HfPd5Al (space group P4/mmm), neutral Al-on-Pd antisite (11-fold site), 56-atom cell
functional: optB88-vdW
density of states within about 0.4 eV of the Fermi energy: 0.148 states/eV per atom

Au4 Pt1 (101) surface (space group I4/m), 6.9 Å slab
functional: r2SCAN
electron work function: 5.25 eV